ordered ZnSn0.5Ge0.5Sb2 [I-4] was studied in SevenNet-l3i5 (machine-learned potential), where its second-order elastic constant C44 equals 13.61 GPa, its Poisson's ratio (Voigt–Reuss–Hill average) equals 0.362, its longitudinal acoustic velocity (polycrystalline average) equals 3.123 km s⁻¹, its transverse sound velocity vt of the polycrystalline aggregate equals 1.452 km s⁻¹ and its Debye temperature from elastic constants equals 154.6 K.

Within HSE, HfAsSb [P4/nmm] is found to have a DOS near EF (about ±0.2 eV) of 0.197 states/eV per atom.

Y5Ge2O12 [C2/m] was studied in r²SCAN, where its volume per atom equals 13 Å³ per atom.

Within GFN1-xTB (tight binding), AlB3P2As2 [P3m1] ((0001) biaxial strain, ε = +1%) is found to have a strain energy per atom of 2.425 meV per atom and an avg. in-plane stress (+ = tension) of 2.656 GPa.

Within r²SCAN, ordered Mg0.75Cd0.25Te [P-43m] (at 2 GPa) (remark: without LO-TO splitting) is found to have a maximum zone-center phonon frequency (no LO-TO splitting) of 286 cm⁻¹.

SrZnC2O6 [R-3] was studied in BLYP (remark: without LO-TO splitting), where its maximum zone-center phonon frequency (no LO-TO splitting) equals 1328 cm⁻¹.

Within GGA-PBEsol, MgCrO4 [I41/amd] is found to have a calculated lowest direct bandgap of 1.974 eV.

Ga2BP3 [I-4m2] was studied in GGA-PBEsol, where its lowest Γ-point phonon frequency excluding acoustic modes (imaginary reported as negative) equals 94.23 cm⁻¹.

rhombohedral double perovskite Ba2BiTaO6 was studied in MACE-MPA-0 (machine-learned potential), where its ΔHf equals -2.7 eV/atom.

BaCa3SbTe2Cl [Immm] was studied in PET-MAD-S 1.6 (machine-learned potential), where its volume per atom equals 35 Å³ per atom.

ScNbCo4 [F-43m] (+2% biaxial strain in (110), no Poisson relaxation) was studied in PET-OMat-S (machine-learned potential) (remark: without LO-TO splitting), where its maximum zone-center phonon frequency (no LO-TO splitting) equals 305 cm⁻¹.

Within GFN1-xTB (tight binding), lead diselenide [I4/mcm] (remark: without LO-TO splitting) is found to have a maximum zone-center phonon frequency (no LO-TO splitting) of 301 cm⁻¹.

Within GGA-PBEsol, BePb3S4 [I-42m] is found to have a ΔHf of -0.4 eV/atom.

KNaSe [P4/nmm] was studied in B1WC, where its calculated lowest direct bandgap equals 3.031 eV.

Pt3SO5 [R3] was studied in r2SCAN+D3(BJ), where its effective mass of electrons equals 0.96 m0.

Rb2SrMgSb2 [P-4m2] was studied in r²SCAN (remark: without LO-TO splitting), where its maximum zone-center phonon frequency (no LO-TO splitting) equals 188 cm⁻¹.